Computed values

r2SCAN meta-GGA predicts that BaTa2O6 (space group P4/mmm) has a volumetric mass density of 7.77 g/cm³ and a crystal binding energy relative to isolated atoms of 7.12 eV atom⁻¹. In experiments on BaTa2O6 (hexagonal, P6/mmm), the density is 7.65 g/cm³ (experimental density). r2SCAN+rVV10 predicts that thallium bismuth telluride (space group R$\bar{3}$m, No. 166) has a volumetric mass density of 8.00 g/cm³, a decomposition energy ΔE$_d$ (compound minus competing phases) of -36 meV per atom and a crystal binding energy relative to isolated atoms of 2.82 eV atom⁻¹. When it is measured, the density is 8.06 g/cm³. r2SCAN meta-GGA gives Cr$_4$C$_3$N (space group Fmm2, No. 42) a volumetric mass density of 6.62 g/cm³, a decomposition energy ΔE$_d$ (compound minus competing phases) of 112 meV per atom, a crystal binding energy relative to isolated atoms of 5.30 eV atom⁻¹ and an electronic density of states at the Fermi level N(E$_F$) of 0.28 per eV per atom. r2SCAN meta-GGA predicts that Tb$_2$Ni$_6$ZnAl$_8$Si (space group Cmmm, No. 65) has a volumetric mass density of 6.07 g/cm³ and an electronic density of states at the Fermi level N(E$_F$) of 0.307 per eV per atom. r2SCAN meta-GGA predicts that titanium dinitride (space group I4/mmm, No. 139) has a volumetric mass density of 3.86 g/cm³, a decomposition energy ΔE$_d$ (compound minus competing phases) of 152 meV per atom, a crystal binding energy relative to isolated atoms of 5.93 eV atom⁻¹ and an electronic density of states at the Fermi level N(E$_F$) of 0.52 per eV per atom. r2SCAN+rVV10 predicts that TaFeRuIn (space group F$\bar{4}$3m, No. 216) (without spin polarization) has a volumetric mass density of 12.61 g/cm³ and a crystal binding energy relative to isolated atoms of 5.78 eV atom⁻¹. r2SCAN meta-GGA predicts that Sc$_2$SnN (space group P6$_3$/mmc, No. 194) has a volumetric mass density of 5.46 g/cm³, a decomposition energy ΔE$_d$ (compound minus competing phases) of 29 meV per atom, a crystal binding energy relative to isolated atoms of 5.42 eV atom⁻¹ and an electronic density of states at the Fermi level N(E$_F$) of 0.29 per eV per atom. r2SCAN meta-GGA gives TlNi$_8$F$_{24}$ (space group Pm$\bar{3}$, No. 200) a volumetric mass density of 4.79 g/cm³, a decomposition energy ΔE$_d$ (compound minus competing phases) of 52 meV per atom, a crystal binding energy relative to isolated atoms of 3.82 eV atom⁻¹ and an electronic density of states at the Fermi level N(E$_F$) of 0.21 per eV per atom. r2SCAN+U gives VWO$_5$ (space group Pnma, No. 62) a volumetric mass density of 5.01 g/cm³. r2SCAN+rVV10 predicts that NaYZn2Te4 (space group P-3m1) has a volumetric mass density of 5.22 g/cm³, a decomposition energy ΔE$_d$ (compound minus competing phases) of 60 meV per atom and a crystal binding energy relative to isolated atoms of 3.35 eV atom⁻¹. r2SCAN meta-GGA gives Lu$_2$MoCo$_2$ (space group Immm, No. 71) a volumetric mass density of 10.57 g/cm³, a decomposition energy ΔE$_d$ (compound minus competing phases) of 100 meV per atom, a crystal binding energy relative to isolated atoms of 4.82 eV atom⁻¹ and an electronic density of states at the Fermi level N(E$_F$) of 0.74 per eV per atom. r2SCAN+U gives FeAuO$_2$ (space group R$\bar{3}$m, No. 166) a volumetric mass density of 9.46 g/cm³ and a decomposition energy ΔE$_d$ (compound minus competing phases) of 23 meV per atom. DFT (PBEsol) gives Hf$_2$Pt$_2$InSb (space group P$\bar{4}$m2, No. 115) a volumetric mass density of 12.98 g/cm³ and a decomposition energy ΔE$_d$ (compound minus competing phases) of 12 meV per atom. r2SCAN+U predicts that VO2F (space group Pmma) has a volumetric mass density of 2.91 g/cm³. r2SCAN meta-GGA gives LiPdF$_5$ (space group C2/c, No. 15) a volumetric mass density of 4.12 g/cm³, a decomposition energy ΔE$_d$ (compound minus competing phases) of 54 meV per atom and a crystal binding energy relative to isolated atoms of 3.35 eV atom⁻¹. r2SCAN+rVV10 predicts that HgGa$_2$S$_2$ (space group R$\bar{3}$m, No. 166) has a volumetric mass density of 5.84 g/cm³, a decomposition energy ΔE$_d$ (compound minus competing phases) of 74 meV per atom and a crystal binding energy relative to isolated atoms of 3.14 eV atom⁻¹. r2SCAN meta-GGA gives Te$_3$Se$_3$ (space group R3, No. 146) a volumetric mass density of 5.25 g/cm³, a decomposition energy ΔE$_d$ (compound minus competing phases) of 7 meV per atom and a crystal binding energy relative to isolated atoms of 2.40 eV atom⁻¹. r2SCAN+D4 predicts that Bi$_2$Te (space group P$\bar{3}$m1, No. 164) has a volumetric mass density of 8.52 g/cm³, a decomposition energy ΔE$_d$ (compound minus competing phases) of 6 meV per atom and an electronic density of states at the Fermi level N(E$_F$) of 0.042 per eV per atom. r2SCAN meta-GGA predicts that BaCuZn$_{12}$ (space group Fm$\bar{3}$c, No. 226) has a volumetric mass density of 7.33 g/cm³, a decomposition energy ΔE$_d$ (compound minus competing phases) of -26 meV per atom, a crystal binding energy relative to isolated atoms of 1.92 eV atom⁻¹ and an electronic density of states at the Fermi level N(E$_F$) of 0.20 per eV per atom. HSE06 hybrid DFT predicts that ZnThN$_2$ (space group P4/mmm, No. 123) has a volumetric mass density of 10.04 g/cm³ and a decomposition energy ΔE$_d$ (compound minus competing phases) of 229 meV per atom. r2SCAN meta-GGA gives GdAu3O6 (space group P63mc) a volumetric mass density of 9.73 g/cm³, a decomposition energy ΔE$_d$ (compound minus competing phases) of -25 meV per atom and a crystal binding energy relative to isolated atoms of 4.25 eV atom⁻¹. r2SCAN meta-GGA gives CdInGaGeN$_4$ (space group P1, No. 1) a volumetric mass density of 6.67 g/cm³, a decomposition energy ΔE$_d$ (compound minus competing phases) of 42 meV per atom and a crystal binding energy relative to isolated atoms of 3.87 eV atom⁻¹. r2SCAN meta-GGA gives Hf$_3$Al$_3$C$_5$ (space group R3m, No. 160) a volumetric mass density of 8.56 g/cm³, a decomposition energy ΔE$_d$ (compound minus competing phases) of 29 meV per atom, a crystal binding energy relative to isolated atoms of 6.86 eV atom⁻¹ and an electronic density of states at the Fermi level N(E$_F$) of 0.08 per eV per atom. revTPSS gives ordered Ga$_{0.4}$Al$_{0.6}$ (space group R$\bar{3}$m, No. 166) a volumetric mass density of 4.45 g/cm³ and an electronic density of states at the Fermi level N(E$_F$) of 0.39 per eV per atom.